Computed values

Formula	Space group	System	Theory	Result
triclinic RhGa$_{13}$In$_{2}$O$_{24}$	P1, triclinic	-	r2SCANh	average volume per atom 10.8 Å^3/atom
hexagonal MnCa$_{3}$N$_{3}$	P6$_{3}$/m, hexagonal	compare: structure	PBEsol against the same structure relaxed again	relative energy ΔE$_{PBEsol}$ referenced to the lower-energy structure reported for the trial 19 meV atom⁻¹
hexagonal NbSi$_{2}$	-	dilute limit of Rh doping	r2SCAN meta-GGA	E$_{sol}$(Rh_Nb) -0.54 eV; heat of solution of rhodium on the niobium sublattice at the solubility limit 1.18 eV; Rh_Nb defect relaxation volume ΔV$_{rel}$ -4.7 Å^3; solute–vacancy binding energy of Rh substituting for Nb 0.79 eV
rhombohedral Zr$_{2}$KO$_{2}$N	R3m, rhombohedral	-	r2SCAN meta-GGA	bulk modulus B 145 GPa
tetragonal Al$_{2}$Ga$_{3}$Sc(112) slab	P$\bar{4}$m2, tetragonal	-	r2SCAN meta-GGA	γ$_{surf}$ 0.90 J/m2
CsK3Sn2Cl8	P1	-	r2SCAN+rVV10	STH level depth 2.72 eV; self-trapped hole (STH) binding energy 1.20 eV
tetragonal AlBeMgCuS$_{4}$	I$\bar{4}$, tetragonal	Ni replacing Cu	the study of a defect (r2SCAN, along one configuration coordinate)	total Huang-Rhys (HR) factor of the defect centre 5.9; width of the acceptor-related luminescence band at room temperature 0.32 eV
La6As2Te3Se	C2/m	-	r2SCAN+rVV10	ΔE$_{f}$ -1.96 eV atom⁻¹
trigonal AlY$_{2}$SiSe$_{4}$	P$\bar{3}$m1, trigonal	-	HSE06 hybrid DFT	ΔE$_{f}$ -1.47 eV atom⁻¹
Ag2HgSnTe4	Pmn21	-	r2SCAN+rVV10	modulus of rigidity (G) 12 GPa; Young's modulus E 34 GPa
rhombohedral TiHf$_{3}$RbN$_{5}$	R$\bar{3}$m, rhombohedral	-	r2SCAN meta-GGA	average volume per atom 12.8 Å^3/atom
monoclinic Lu$_{2}$Ge$_{2}$O$_{7}$	C2/m, monoclinic	-	r2SCAN meta-GGA	net magnetic moment μ 0.00 μB/atom
BaSrScGaSnO3	P4/nmm	(100) surface	r2SCAN meta-GGA	γ$_{surf}$ 0.75 J/m2
hexagonal Pd$_{3}$Hf$_{5}$	P6$_{3}$/mcm, hexagonal	-	r2SCAN meta-GGA	net magnetic moment μ 0.00 μB/atom
orthorhombic Ge$_{4}$TeSe$_{3}$	Pmn2$_{1}$, orthorhombic	-	r2SCAN+rVV10	theoretical energy gap 0.65 eV
Hf2Te	C2/m	-	r2SCAN meta-GGA	elongation of the Wulff shape 1.55; degree of flatness of the equilibrium particle shape 1.38; surface area fraction of the dominant form on the equilibrium crystal shape 42 %; area-weighted mean surface energy from the Wulff construction 0.90 J/m2; nanoparticle formation energy (size 5 nm) -0.371 eV atom⁻¹; sphericity Ψ of the equilibrium particle shape 0.84